Simulation summary

InN(112̄0) slab, film thickness 9.0 Å by r²SCAN+D3(BJ) (remark: doubtful: it includes the strain energy of another functional's geometry) -> surface energy 1.66 J/m2
ZnTe(110) slab, film thickness 15.0 Å by bond-order (force field) -> surface energy 0.74 J/m2; vs experiment: surface energy = 0.56 J/m² ((110) face, fracture energy, fracture experiments)
MoW₂NbSe₈ (space group Pmm2, orthorhombic), substitutional S on the Se site (next to 2 Mo and 1 W), 1 of 16 replaced by PBE+D3(BJ) (remark: doubtful) -> density of states within about 0.4 eV of the Fermi level 0.264 states/eV per atom
ordered MoS₁.₂₅Se₀.₇₅ (space group P3m1, trigonal), neutral Se on the Mo site (site 4 of 4), 36-atom supercell by DFT-PBEsol (remark: doubtful) -> net spin moment of the cell 0.166 μB, largest spin moment on one atom 0.051 μB
SiO₂ (space group P6₃22, hexagonal), neutral O-site vacancy (site 2 of 2), 36-atom supercell by DFT-PBEsol -> mean outward shift of the defect site's first shell of neighbours -0.361 Å, largest shift of a host atom 0.361 Å
NiCuAl3 (space group P-3m1) by DFT-PBEsol -> volume 14.0 Å³/atom
SnCd₆Sb (space group P4/mmm, tetragonal) by revPBE (remark: doubtful) -> density of states within about 0.4 eV of the Fermi level 0.303 states/eV per atom
WHfCN (space group P3m1, trigonal) by DFT-PBE -> density of states within about 0.4 eV of the Fermi level 0.386 states/eV per atom
ZnGeAsP (space group I2₁2₁2₁, orthorhombic) by PBE+D3 -> volume 21.9 Å³/atom
tetragonal BaO2 (space group I4/mmm), Sr substituting for Ba, 1 in 8 by PBE0@PBE -> computed widest gap near the Fermi level 4.817 eV, computed gap between filled and empty levels 4.817 eV
NbTi₃B₄ (space group Pm, monoclinic), neutral B-site vacancy (site 1 of 4), (010) biaxial strain ε = -2.4% (indexed on the ordered crystal's axes), 32 atoms per cell, elemental reference states by DFT-PBEsol (remark: doubtful: it includes the strain energy of another functional's geometry) -> defect formation energy 3.23 eV
Li4TaBiNb2O12 (space group R3) by DFT-r2SCAN (remark: doubtful: it includes the strain energy of another functional's geometry) -> energy of formation -2.51 eV/atom